DFT results

Crystal & Symmetry & Case & Functional & Remark & Result \\
\hline
Al1 Cu2 La1 & R$\bar{3}$m, No. 166 & - & vdW-DF2 & - & lowest optical-branch frequency at the BZ center (negative for an imaginary mode) 104.5 cm⁻¹ \\
Mg1 Te1 & P4$_2$/mnm, No. 136 & - & DFT-r2SCAN & - & lowest optical-branch frequency at the BZ center (negative for an imaginary mode) 15.30 cm⁻¹ \\
Al1 B1 N2 & Cm, No. 8 & +0.75% biaxial strain in the (001) plane & DFT (LDA) & - & mean atomic volume 8.9 Å³/atom \\
H2Sb2ZrO6 & P-3m1 & - & DFT (LDA) & doubtful: it relaxed to a cell whose proportions differ from the given one's by over 8% & lowest optical-branch frequency at the BZ center (negative for an imaginary mode) -132.0 cm⁻¹ \\